Computed values

HSE06 hybrid DFT predicts that a Ga-on-Zn antisite paired with the In vacancy in InGaZnO4 (P2/m, #10) (cation-ordered model, 6-fold O-coordinated In site, mean neighbour distance 2.19 Å, spin moment 2 μB at charge 0 and 1 μB at charge -1) (remark: one charge is never the lowest (negative U); the same atoms are lower as another defect) has an offset ΔQ of the potential energy curve minima for charge states 0 and -1 of 3.40 amu^½ Å and a peak atomic displacement for the 0/-1 charge-state pair of 0.20 Å.

HSE06 hybrid DFT predicts that Pd on In's site in bixbyite In2O3 (Ia-3) (on the In site with 6 O neighbours at a mean 2.18 Å, net spin 0 μB at charge +1 and 1 μB at charge 0) has an offset ΔQ of the potential energy curve minima for charge states +1 and 0 of 2.19 amu^½ Å and a peak atomic displacement for the +1/0 charge-state pair of 0.26 Å.

DD-r2SCAN gives a Fe dopant on a Si site in 3C-SiC (F-43m, #216) (total magnetic moment 4 μB for q = 0 and 5 μB for q = -1) an offset ΔQ of the potential energy curve minima for charge states 0 and -1 of 0.62 amu^½ Å and a peak atomic displacement for the 0/-1 charge-state pair of 0.05 Å.

HSE06 hybrid DFT gives a Re dopant on a Ga site in 3C-GaP (total magnetic moment 1 μB for q = +1 and 0 μB for q = 0) an offset ΔQ of the potential energy curve minima for charge states +1 and 0 of 0.99 amu^½ Å and a peak atomic displacement for the +1/0 charge-state pair of 0.04 Å.

HSE06 hybrid DFT gives a Ga vacancy near the interface of SiO2 on the polar faces of Al0.25Ga0.75N (5.8 Å into the Al0.25Ga0.75N from interface 1, the metal face, (0001), of Al0.25Ga0.75N against SiO2, at a site bonded to 4 N) (remark: one site in one model; the defect moves or rebonds away from this site; includes a wider rearrangement of the stack; not converged with the cell's size; an unsure charge correction; this method missed its lab check; includes rebonding) a total mass-weighted displacement, +3/0 of 11.8 amu^½ Å.

r2SCAN meta-GGA gives interstitial C in monoclinic ZrO2 (P21/c) (net spin 1 μB at charge +3 and 0 μB at charge +2, in a metastable form at charge +2) (remark: one charge is never the lowest (negative U)) an offset ΔQ of the potential energy curve minima for charge states +3 and +2 of 2.48 amu^½ Å and a peak atomic displacement for the +3/+2 charge-state pair of 0.32 Å.

HISS gives Mg on Hf's site next to interstitial H in HfZrO4 (Pc) (net spin 1 μB at charge 0 and 0 μB at charge -1, in a metastable form at charge 0) (remark: one charge is never the lowest (negative U)) an offset ΔQ of the potential energy curve minima for charge states 0 and -1 of 3.93 amu^½ Å and a peak atomic displacement for the 0/-1 charge-state pair of 0.54 Å.

HSE06 hybrid DFT gives O_i in the interfacial region of HfSiO4 on Si(001) (interface 2 (lower (001) face of Si, against HfSiO4), 0.5 Å into the Si, coordinated by 3 Si in charge state +2 and by 2 Si in charge state -2) (remark: one site in one model; one charge is only metastable; its rebonding leaves an atom further out short of a bond; this method missed its lab check; includes rebonding) a total mass-weighted displacement, 0/-2 of 11.9 amu^½ Å.